{"formula": "Mn2PdNiLa2Ge4", "sg": "C222, No. 21", "xc": "HISS", "remark": "doubtful", "average volume per atom [Å³ per atom]": 19.2}